perovskite cell of 8 CaTiO3 units with 1 of its titanium atoms replaced by hafnium, stress-free, space group P1 / r²SCAN+rVV10 (remark: not checked against measurements) / O weight at the valence band maximum (VBM) 0.95 / CBM Ti fraction 0.95
SiHF2* → SiHF* + F* on Ru/Si-terminated RuSi(110) with the CsCl structure / harmonic transition-state theory on optB88-vdW//rev-vdW-DF2 (remark: the same calculation in rev-vdW-DF2 missed its lab check on barriers) / log10 of the forward rate constant in s⁻¹ at 200 °C 1.4 / log10 of the forward rate constant in s⁻¹ at 300 °C 3.5 / log10 of the forward rate constant in s⁻¹ at 400 °C 4.9 / log10 of the reverse rate constant in s⁻¹ at 300 °C, per site at unit coverages 10.0
gaseous GeCl2(NEtMe), name: dichloro(ethylmethylamido)germanium / r²SCAN-D4//ωB97X-D3(BJ) (remark: not checked against measurements; the ion is at best metastable) / adiabatic IE 7.42 eV
clean Cu(111), surface Cu atom (bonded to 9 Cu, and to C of the adsorbate; 0.2 Å above the adsorbate-free surface's top heavy atom; one of 2 alike) beside intact adsorbed MgCp2, coverage 1.14 per nm² / r²SCAN ΔSCF on r²SCAN+rVV10 geometries (remark: its lab check passed, but had no case like this; partly dissociated, with a bond stretched by over 18%; at best metastable, as a reacted form is lower) / Cu 2p3/2 XPS peak position on a Fermi-referenced binding-energy scale calibrated with one measured line 932.58 eV / Cu 2p3/2 binding energy shift relative to the substrate peak -0.22 eV / Cu 2p3/2 initial-state shift vs. the substrate line -0.25 eV / final-state (screening) contribution to the Cu 2p3/2 binding energy shift from the substrate line 0.03 eV
HfCl4 adsorbed on Hf/N-terminated HfN(100) / optB88-vdW//rev-vdW-DF2 (remark: the same calculation in rev-vdW-DF2 missed its lab check; the program warned about an electronic state) / energy of adsorption (negative = exothermic) -4.52 eV / E_form (ref. Hf(s), HCl(g), H2(g)) -10.36 eV
orthorhombic HfZrO4 in Cmmm, interstitial chromium atom, in the growth that favours it most, with chemical potentials relative to the elements of 0 eV for Cr / r²SCAN with HSE06 band edges (remark: a lower state may be missing; the defect may not keep this charge in a larger cell; an unsure finite-size correction; not checked against measurements) / energy of formation for net charge +6 with the electron chemical potential at the VBM -9.97 eV
reaction RhCl(PF3)2(g) + 1/2 H2O(g) → Rh(s) + 2 PF3(g) + 1/4 O2(g) + HCl(g) / r²SCAN+rVV10//rev-vdW-DF2 (remark: this method missed its lab check, putting depositions too far uphill) / electronic energy change of the reaction, ΔE 1.60 eV / free energy change of the reaction at 200 °C, 1 bar of each gas 0.24 eV / free energy change of the reaction at 300 °C, 1 bar of each gas 0.00 eV / free energy change of the reaction at 400 °C, 1 bar of each gas -0.24 eV
wurtzite AlN, boron-on-nitrogen substitution, charge +4, B relaxed off the site, like an interstitial beside a vacancy / HSE06 hybrid DFT / on-site IFC of B (softest axis) 10.8 eV/Å² / B self-force constant in the principal direction of intermediate stiffness 24.4 eV/Å² / on-site force constant of B along the stiffest direction 33.1 eV/Å²
clean W(110), N atom (in C5H16NSi2; bonded to H and 2 Si, and to W of the surface) of reacted SiMe3(NHSiMe3) (split into C5H16NSi2 (on W) and CH3 (on W)), coverage 0.88 per nm² / r²SCAN ΔSCF on r²SCAN+rVV10 geometries (remark: its lab check passed, but had no case like this; other products may be lower) / N 1s XPS peak position on a Fermi-referenced binding-energy scale calibrated with one measured line 398.26 eV
diamond cubic Si in Fd-3m, interstitial iridium atom, charge 0, spin 1/2, about Cs symmetry, nucleus: Si with 4 Si at 2.33 to 2.52 Å and 1 Ir at 2.44 Å, 3.96 Å from the atom with the most spin, mean of 2 alike / PBEsol on HSE06 geometries / site spin magnetisation (Voronoi-cell integration) 0.026 electrons
monoclinic (P21/c) Hf0.5Zr0.5O2 with La on 6.25% of the cation sites, Ga on 6.25% of the cation sites and compensating vacancies on 3.12% of the O sites, stress-free, one quasi-random Hf14Zr14La2Ga2O62 cell / DFT-LDA (remark: not checked against measurements) / one third of the trace of the optical dielectric tensor 5.06
gas-phase dissociative ionization e⁻ + Ru(dmbd)(CO) → Ru(CO) + dmbd⁺ + 2 e⁻, dmbd: 2,3-dimethylbutadiene / PBE0-D3(BJ)//ωB97X-D3(BJ) (remark: not checked against measurements) / thermodynamic energy threshold E_thr at 0 K 10.91 eV
substitutional Ti on the Mo site in freestanding 2H-MoS2 monolayer / r²SCAN+rVV10 (remark: such values missed their lab check) / double acceptor level (−/2−) above E_v 1.72 eV / double acceptor level (−/2−) below E_c 0.05 eV / CTL (-1/-2) w.r.t. vacuum -4.44 eV
gas-phase reaction of PtCl2(CO)2 with N2H4 giving the oxidative-addition product Pt(NH2)2Cl2(CO)2 / ωB97M-V//ωB97X-D3(BJ) (remark: this method missed its lab check on transition metals' reaction enthalpies) / enthalpy of reaction at 298 K 71.7 kJ/mol / reaction free energy ΔG at 100 °C and 1 bar 133.7 kJ/mol / reaction free energy ΔG at 200 °C and 1 bar 150.0 kJ/mol / reaction free energy ΔG at 300 °C and 1 bar 165.9 kJ/mol / reaction free energy ΔG at 400 °C and 1 bar 181.5 kJ/mol
polar Pca2₁ orthorhombic HfO2, (101) film at -2% biaxial strain / DFT-LDA (remark: not checked against measurements) / mean strain-clamped static permittivity, electronic plus ionic 20.2 / low-frequency dielectric constant along the growth direction at constant strain 20.5 / one third of the trace of the optical dielectric tensor 5.18 / static dielectric constant for E ∥ a (long axis), clamped cell 18.5 / ε_22(0), electronic plus ionic, at fixed strain 21.3 / clamped static relative permittivity along the polar axis c 20.7
Cr(CO)6 on hydroxylated α-Al2O3(0001) with 15.3 bridging OH per nm², coverage 0.73 per nm², intact / RPBE-D3//r²SCAN+rVV10 (remark: not checked against measurements) / adsorption energy, defined as E(adsorbate/surface) − E(surface) − E(free adsorbate) -0.49 eV